First-principles data

Crystal  Symmetry  Case  Method  Remark  Substitutional energy [eV]
Mo₃VS₄Te₄  No. 6  substitutional arsenic impurity at the tellurium site (As_Te) (site 3 of 4), 1 out of 8  BEEF-vdW  doubtful: it includes the strain energy of another functional's geometry  0.39
Zr3AlC  Cmcm  Hf substituting for Zr (15-fold site), 1 in 18  GGA-PBEsol  -  0.01
RbAgO₂  No. 15  substitutional selenium impurity at the oxygen site (Se_O), 1 out of 16  GGA-PBEsol  -  1.17
Zr₂V₃Ir  No. 166  substitutional manganese impurity at the vanadium site (Mn_V), 1 out of 12  GGA-PBEsol  -  -0.10
δ′-dititanium nitride  No. 141  substitutional germanium impurity at the titanium site (Ge_Ti), 1 out of 20  HSE  -  3.97
Ti2Nb5Mo  I4/mmm  W substituting for Nb (14-fold site), 1 in 20  LDA  doubtful: it includes the strain energy of another functional's geometry  -0.12
Hf2CN  I41/amd  S substituting for N, 1 in 8  HSE  doubtful: it includes the strain energy of another functional's geometry  2.22
Ca₂IrNi₄Sb₃  No. 21  substitutional arsenic impurity at the antimony site (As_Sb) (4-fold site), 1 out of 9  r²SCAN  -  -0.16